Simulation summary

Sc2GeSiO7 (space group Cm, monoclinic), ε_biax = +2.4% in the (010) plane
functional: DFT-PBE
theoretical smallest direct gap: 4.484 eV